Q: What does ωB97M-V//PBE0-D3(BJ) give for gaseous Ru(mmp)3 (mmp: 1-methoxy-2-methyl-2-propoxo)?
A: The energy of the quartet relative to the doublet is 56.9 kJ/mol.

Task: estimate the r2SCAN-D4//PBE0-D3(BJ) result for gaseous ZrF (remark: a ground state's spin is unsure).
Answer: energy of the quartet relative to the doublet -9.5 kJ/mol

Task: estimate the r2SCAN-D4//PBE0-D3(BJ) result for gaseous Co(dmp)2 (dmp: 3-dimethylaminopropyl) (remark: a ground state's spin is unsure).
Answer: energy of the quartet relative to the doublet 24.9 kJ/mol

Task: estimate the r2SCAN-D4//PBE0-D3(BJ) result for gaseous Ta(NMe2)2.
Answer: energy of the quartet relative to the doublet 13.7 kJ/mol

Q: What does PBE0-D3(BJ)//ωB97X-D3(BJ) give for gaseous CoCp2?
A: The energy of the quartet relative to the doublet is 9.6 kJ/mol.

Q: What does PBE0-D3(BJ) give for gaseous Ta(OH)2 (remark: a ground state's spin is unsure)?
A: The energy of the quartet relative to the doublet is -8.7 kJ/mol.